Calculated properties

PW91 gives the (111) surface of Cu (space group Fm-3m) (8.4 Å film) (remark: doubtful: it includes the strain energy of another functional's geometry) a specific surface energy of 1.30 J m⁻². Experiment gives Cu (Fm-3m) a mean surface energy of 1.78 J/m².
DFT (PBE) gives Sr2HfTiO6 (space group I4/m) (remark: doubtful: it includes the strain energy of another functional's geometry) a formation energy per atom of -3.33 eV/atom.
DFT (r2SCAN) predicts that TiMoN2 (11-20) (space group P-6m2) (7.0 Å thick) (remark: doubtful: it includes the strain energy of another functional's geometry) has a specific surface energy of 1.46 J m⁻².
DFT (PBE) predicts that the (0001) surface of hcp Tb (space group P63/mmc) (5.6 Å film) (remark: doubtful: the cells may be in different spin or electronic states, so their differences needn't come from the stated change) has a net spin moment of 6.82 μ_B/atom.
DFT (PBEsol) gives ordered Sc0.6Al0.4N (space group C2/m) an atomic volume of 10.1 Å³ per atom.
DFT (LDA) gives Ir2NiSi6 (space group Immm) a calculated band gap of 0.00 eV.
DFT (PBE) predicts that MnCoP (space group P-62m) has an average DOS within approximately ±0.4 eV of the Fermi level of 0.640 states/eV per atom, a spin polarization P close to the Fermi level of -34.63 % and a highest spin magnetic moment among all atomic sites of 2.771 μ_B.
DFT (PBEsol) predicts that AlScO3 (space group C2/m) has a formation energy per atom of -3.36 eV/atom.
PET-OMat-S (machine-learned potential) gives TaGa3 (100) (space group I4/mmm) (7.6 Å thick) a specific surface energy of 1.42 J m⁻².
SevenNet-l3i5 (machine-learned potential) gives Sn substituting for Si (site 2 of 3) in Ge3Si3N8 (space group Pm) (1 in 6) an energy of substitution of 3.91 eV.
DFT (PBE) predicts that the (111) surface of Fe3Si (space group Pm-3m) (6.2 Å film) has a highest spin magnetic moment among all atomic sites of 2.233 μ_B.
DFT (r2SCAN) gives InBP2 (11-20) (space group R3m) (7.3 Å thick) (remark: doubtful: it includes the strain energy of another functional's geometry) a specific surface energy of 0.19 J m⁻².
rSCAN predicts that Al8AsP3Sb4 (space group R3m) (remark: doubtful: it includes the strain energy of another functional's geometry) has a formation energy per atom of -0.42 eV/atom.
DFT (PBEsol) predicts that NiCoS2 (10-10) (space group P-3m1) (11.6 Å thick) has a specific surface energy of 0.63 J m⁻².
DFT (PBEsol) gives ordered Ba1.5Ca1.5Hg2 (space group Amm2) a formation energy per atom of -0.45 eV/atom.
DFT (r2SCAN) gives nickel at the rhodium position (Ni(Rh)) in CuAl2-type Zr2Rh (1 out of 8) an energy of substitution of 0.80 eV.